Formula & Case & Method & Remark & Initial-state Ga 1s binding-energy shift (relative to its element's mean in the defect-free film) [eV] & Initial-state Ga 1s binding-energy shift (relative to the same atom without the defect) [eV] \\
\hline
amorphous indium gallium oxide with an atomic In:Ga ratio of 1:5 & Ga atom (bonded to 4 O and 1 H; to 4 O without the defect; 1.80 Å from the defect) at an O vacancy with two H 4.0 and 5.8 Å away (charge +2; as one H on metal and a hydroxyl; the missing O was bonded to 3 Ga; the metals nearest to the vacant site are Ga at 2.1 Å, Ga at 2.2 Å, Ga at 2.6 Å, Ga at 2.8 Å and Ga at 3.0 Å) & r2SCAN meta-GGA & not checked against measurements; a learned potential made the glass; includes a lasting rearrangement of the glass; without the cell's charged background, about 0.2 eV higher per unit of positive charge; with the core hole its sign may differ & 0.36 & -0.03 \\